With r²SCAN+rVV10, we obtain for C7H14N2O4 (P-1, triclinic) an average Bader volume of C of 8.9 Å³, an average Bader volume of H of 4.5 Å³, an average Bader volume of O of 17.9 Å³ and an average Bader volume of N of 11.2 Å³.

With DFT-r2SCAN, we obtain for Sr2Mg5Zn5 (Pmmm) an average Bader volume of Sr of 21.8 Å³, an average Bader volume of Mg of 11.2 Å³ and an average Bader volume of Zn of 33.3 Å³.

With DFT-r2SCAN, we obtain for ScTiAl2 (P4/mmm) an average Bader volume of Sc of 12.6 Å³, an average Bader volume of Ti of 13.2 Å³ and an average Bader volume of Al of 22.3 Å³.

Calculations on Tl2HgNp3O12 (C2/m, monoclinic) with DFT-r2SCAN yield an average Bader volume of Tl of 35.1 Å³, an average Bader volume of Hg of 20.1 Å³, an average Bader volume of Np of 13.6 Å³ and an average Bader volume of O of 15.8 Å³.

With DFT-r2SCAN, we obtain for La2Pt4CuP3 (P-4m2, tetragonal) an average Bader volume of La of 19.9 Å³, an average Bader volume of Pt of 20.1 Å³, an average Bader volume of Cu of 12.2 Å³ and an average Bader volume of P of 15.6 Å³.

With DFT-r2SCAN, we obtain for Mg3MnPd4 (P4/mmm, tetragonal) an average Bader volume of Mg of 5.5 Å³, an average Bader volume of Mn of 12.3 Å³ and an average Bader volume of Pd of 23.8 Å³.

Calculations on Ir2Pt (Immm) with DFT-r2SCAN yield an average Bader volume of Ir of 14.5 Å³ and an average Bader volume of Pt of 14.7 Å³.

With DFT-r2SCAN, we obtain for SrIrPdSi2 (I-4m2, tetragonal) an average Bader volume of Sr of 16.9 Å³, an average Bader volume of Ir of 23.6 Å³, an average Bader volume of Pd of 19.1 Å³ and an average Bader volume of Si of 15.5 Å³.

With DFT-r2SCAN, we obtain for Ni3V2S8 (Pbam, orthorhombic) an average Bader volume of Ni of 10.7 Å³, an average Bader volume of V of 8.4 Å³ and an average Bader volume of S of 22.1 Å³.

Calculations on Cs2CrCl6 (P63mc, hexagonal) with r²SCAN+U+rVV10 yield an average Bader volume of Cs of 34.7 Å³, an average Bader volume of Cr of 8.3 Å³ and an average Bader volume of Cl of 29.2 Å³.

With DFT-r2SCAN, we obtain for BaIn2Sn2 (I4/mmm, tetragonal) an average Bader volume of Ba of 30.7 Å³, an average Bader volume of In of 29.1 Å³ and an average Bader volume of Sn of 34.2 Å³.

With DFT-r2SCAN, we obtain for SrMg2Sn4 (C2/c, monoclinic) an average Bader volume of Sr of 21.0 Å³, an average Bader volume of Mg of 8.5 Å³ and an average Bader volume of Sn of 38.5 Å³.